{"formula": "amorphous In₂O₃ (a-In₂O₃)", "case": "O atom (bonded to 4 In; 3.68 Å from the defect) at an O vacancy holding two H (charge +2; as one H on metal and a hydroxyl; the missing O was bonded to 4 In; nearest metals In at 2.0 Å, In at 2.3 Å, In at 2.4 Å, In at 2.9 Å and In at 4.0 Å)", "xc": "HSE06 on r2SCAN geometries", "remark": "such values missed their lab check; a learned potential made the glass", "¹⁷O quadrupolar coupling constant C_Q [MHz]": 3.73}
{"formula": "N-decorated V_O near the interface between SiO₂ and the polar Al₀.₂₅Ga₀.₇₅N surfaces", "case": "interface 1, a-SiO₂ on the metal face of Al₀.₂₅Ga₀.₇₅N(0001), 1.0 Å into the SiO₂", "xc": "DFT-HSE06", "remark": "one site in one model; includes a wider rearrangement of the stack; not checked against measurements", "ΔE_rxn for passivation at E_F = (E_C + E_V)/2 of Al₀.₂₅Ga₀.₇₅N (molecular N₂ reservoir, negative = exothermic) [eV]": 0.55, "ΔE_pass for NH₃ → 3/2 H₂ passivation (exothermic < 0), E_F at midgap of Al₀.₂₅Ga₀.₇₅N [eV]": 1.67}
{"formula": "amorphous oxide of Ga and Zn in the atomic ratio 1:5", "case": "Zn atom (bonded to 4 O; 3.00 Å from the defect) at an O vacancy (charge +2; the missing O was bonded to 4 Zn; nearest metals Zn at 2.1 Å, Zn at 2.4 Å, Zn at 2.5 Å, Zn at 2.5 Å and Zn at 3.0 Å)", "xc": "DFT-r2SCAN", "remark": "such values missed their lab check; a learned potential made the glass", "electric quadrupole interaction constant C_Q(⁶⁷Zn) [MHz]": 24.9, "electric field gradient asymmetry parameter": 0.59}
{"formula": "one Cu adatom at the A step of Hf(0001), the step with a square microfacet", "xc": "RPBE", "remark": "the same calculation in r2SCAN+rVV10 missed its lab check on barriers; the program warned about an electronic state; the slab's magnetism may be an artefact", "diffusion barrier for hopping along the lower step edge [eV]": 0.371}
{"formula": "niobium nitride (NbN)", "sg": "#187", "case": "nickel impurity atoms dissolved, chemical potentials bounded by the elemental phases or spontaneous vacancy formation, competing compounds not considered", "xc": "optB86b-vdW on r2SCAN geometries", "remark": "the same calculation in r2SCAN missed its lab check", "Nb-rich equilibrium activation enthalpy of diffusion via V_Nb, with its most stable site as the zero of energy [eV]": 5.93, "activation energy for N-vacancy-mediated diffusion at equilibrium under Nb-rich conditions, referenced to the most stable site [eV]": 4.78, "activation energy for Nb-vacancy-mediated diffusion at equilibrium under N-rich conditions, referenced to the most stable site [eV]": 3.26, "N-rich equilibrium activation enthalpy of diffusion via V_N, with its most stable site as the zero of energy [eV]": 12.79}
{"formula": "rearranged form of bare monoclinic HfO2(001), then modified (O replaced by 2 F: 5.7 per nm²)", "case": "recoil ejection of F from the surface, kick along the outward normal to the F atom, which has 1 F-Hf bond to the surface and is outermost, 1.06 nm² cell at 0 K, one trajectory after a recoil of 8.017 eV", "xc": "r2SCAN molecular dynamics", "remark": "the fragment may still share charge with the slab where its flight was stopped", "elevation of F relative to its starting height at an elapsed time of 6.17 fs [Å]": 0.54, "elevation of F relative to its starting height at an elapsed time of 13.24 fs [Å]": 1.07, "elevation of F relative to its starting height at an elapsed time of 20.08 fs [Å]": 1.51, "elevation of F relative to its starting height at an elapsed time of 29.55 fs [Å]": 2.04, "elevation of F relative to its starting height at an elapsed time of 40.37 fs [Å]": 2.56, "elevation of F relative to its starting height at an elapsed time of 50.21 fs [Å]": 3.00}
{"formula": "antimonselite (antimony selenide)", "case": "zinc interstitial", "xc": "DD-RSH-CAM", "remark": "a lower state may be missing; this method missed its lab check", "ε(+2/0) − E_v [eV]": 0.90, "E_c − ε(+2/0) [eV]": 0.47}
{"formula": "CH₃C(CH₃)NH on the Hf/N-terminated (100) surface of HfN", "xc": "detailed balance with unit sticking on RPBE//rev-vdW-DF2", "remark": "the same calculation in rev-vdW-DF2 missed its lab check on binding energies", "log₁₀ of the desorption rate coefficient in s⁻¹ at 200 °C": 9.0, "log₁₀ of the desorption rate coefficient in s⁻¹ at 300 °C": 10.5, "log₁₀ of the desorption rate coefficient in s⁻¹ at 400 °C": 11.6}
{"formula": "MgO", "sg": "Fm-3m", "case": "B on Mg's site next to Ti on Mg's site, in its lowest form at each charge", "xc": "DFT-r2SCAN", "remark": "not checked against measurements", "ε(+3/+2) − E_v [eV]": 2.55, "pressure coefficient of ε(+3/+2) − E_V [meV/GPa]": -8, "d(E_C − E_T)/dp, +3/+2 level [meV/GPa]": 69}
{"formula": "near-interface Ge dangling bond with three O back-bonds at GeO₂/Ge(110)", "case": "at a depth of 2.0 Å in amorphous GeO₂ from interface 2", "xc": "DFT-HSE06", "remark": "one site in one model; one charge is only metastable; this method missed its lab check", "+1/0 trap level above the germanium valence band edge [eV]": -0.03, "E_CBM(Ge) − ε(+1/0) [eV]": 0.69, "E(+1/0) − E_V, with E_V of amorphous GeO₂ [eV]": 3.35, "CTL (+1/0) depth below the a-GeO₂ CBM [eV]": 1.84}
{"formula": "InGaZnO4", "sg": "P2/m", "case": "N on O's site next to W on In's site, Ga and Zn ordered in rows, charge +1, spin 1/2, on the In site with 6 O at a mean 2.19 Å and the O site with 1 Ga and 3 In at a mean 2.15 Å, about Cs symmetry", "xc": "DD-PBE0 on HSE06 geometries", "remark": "sensitive to the k-mesh", "summed spin population Σρ(Ga) [electrons]": 0.00, "summed spin population Σρ(In) [electrons]": 0.04, "summed spin population Σρ(N) [electrons]": -0.04, "summed spin population Σρ(O) [electrons]": 0.20, "summed spin population Σρ(W) [electrons]": 0.79, "summed spin population Σρ(Zn) [electrons]": 0.01}
{"formula": "amorphous In-Ga oxide (In:Ga = 2:1)", "case": "O atom (bonded to 3 In; 3.30 Å from the defect) at an O vacancy (charge 0; the missing O was bonded to 1 In and 2 Ga; nearest metals Ga at 1.7 Å, Ga at 2.0 Å, In at 2.4 Å, In at 2.9 Å and Ga at 3.7 Å)", "xc": "HSE06 on r2SCAN geometries", "remark": "such values missed their lab check; a learned potential made the glass; it may ionize in a larger cell", "¹⁷O quadrupolar coupling constant C_Q [MHz]": 5.28}
{"formula": "SiH₃CH₃* dissociation into SiH₂CH₃* and H* on the Si-terminated (112) surface of tetragonal WSi₂ with 12.9 preadsorbed O atoms per nm²", "case": "in-plane cell area 1.24 nm²", "xc": "r2SCAN+rVV10//rev-vdW-DF2", "remark": "the same calculation in rev-vdW-DF2 missed its lab check on clean surfaces' barriers; the surface itself rearranges; may include a further rebuilding of the surface; it binds differently on the clean surface", "transition-state energy relative to that on the clean surface, both referenced to the gas phase [eV]": 0.69}
{"formula": "atomic N adsorbed on AlN(10-10), with one OH on each top Al and one H on each top N", "case": "adsorbate surface density 1.08 × 10¹⁸ m⁻²", "xc": "r2SCAN+rVV10", "remark": "the surface is metastable, as it has a lower form; a bond of the surface opens", "sum of the net atomic Bader charges over the adsorbate [e]": -1.50, "ΔE_vac on adsorption [eV]": -0.01, "size of the Hirshfeld-partitioned spin moment on the adsorbed species [μB]": 0.21}
{"formula": "beta-Ga2O3", "sg": "C2/m", "case": "Li on Ga's site next to Si on Ga's site, charge +1, spin 1, on the Ga site with 4 O at a mean 1.84 Å and the Ga site with 4 O at a mean 1.84 Å, about C1 symmetry, nucleus: O with 1 Li at 1.97 Å and 2 Ga at 2.00 to 2.03 Å, with the most spin", "xc": "DD-PBE0 on HSE06 geometries", "a_iso(¹⁷O) [MHz]": -25.3, "electron–nuclear dipolar coupling constant T for ¹⁷O (A∥ = A_iso + 2T) [MHz]": -67.7, "C_Q(¹⁷O) [MHz]": -14.9, "Voronoi spin population of the atom [electrons]": 0.934}
{"formula": "gaseous InMe2(hfac)", "case": "name: (hexafluoroacetylacetonato)dimethylindium", "xc": "G0W0@ωB97X-D3(BJ)//ωB97X-D3(BJ)", "remark": "not checked against measurements", "binding energy of the occupied level numbered 2 from the HOMO, degenerate sets counted once [eV]": 10.4, "binding energy of the occupied level numbered 3 from the HOMO, degenerate sets counted once [eV]": 11.0, "binding energy of the occupied level numbered 4 from the HOMO, degenerate sets counted once [eV]": 11.3, "binding energy of the occupied level numbered 5 from the HOMO, degenerate sets counted once [eV]": 12.9, "binding energy of the occupied level numbered 6 from the HOMO, degenerate sets counted once [eV]": 14.1, "binding energy of the occupied level numbered 7 from the HOMO, degenerate sets counted once [eV]": 14.2}